Sn3GeO8 (space group Immm) (-1.6% biaxial strain in the (001) plane) was studied in DFT-r2SCAN, where its median photon energy hν for optical transitions equals 10.34 eV, its total energy per atom referenced to zero strain equals 12.17 meV per atom and its mean in-plane stress σ$_{∥}$ (positive = tensile) equals -10.46 GPa.
Within DFT-r2SCAN, FeLiSe$_{2}$ (space group I4$_{1}$/amd) is found to have a net magnetization of 0.77 μB/atom.
AlAsSSi (space group P3m1) ((0001) biaxial strain, ε = -1%) was studied in LAK, where its electron effective mass m* equals 0.55 m₀.
Al$_{2}$C$_{2}$Ta (space group C2/m) (atomic ordering with C2/m symmetry) was studied in vdW-DF-cx (remark: doubtful: it includes the strain energy of another functional's geometry), where its formation enthalpy equals 0.00 eV/atom.
RuIr4Ni5 (space group P3m1) was studied in DFT-PBEsol, where its theoretical density equals 15.50 g/cm3, its nearest-neighbor distance averaged over all atoms equals 2.518 Å, its lattice constant a equals 2.655 Å, its unit-cell edge length c equals 20.42 Å and its Ir-site bond length averaged over the 12 nearest neighbours equals 2.650 Å.
Ge$_{2}$HfNiPd$_{2}$ (space group P-4m2) was studied in DFT-PBEsol, where its density of states within about 0.2 eV of the Fermi energy equals 0.629 states/eV per atom.
LaPd4Ag (space group F-43m) was studied in PET-OMat-S (machine-learned potential) (remark: without LO-TO splitting), where its highest-frequency Γ mode without LO–TO splitting equals 256 cm-1.
Al2SSeTe (space group P1) was studied in DFT-HSE06, where its energy at which optical absorption first reaches 10 per micrometre equals 3.900 eV, its reflectance at 589 nm equals 18.42 %, its real refractive index (589 nm) equals 2.504, its extinction coefficient k at 589 nm equals 0.000, its real refractive index (193 nm) equals 2.702 and its extinction coefficient k at 193 nm equals 1.937.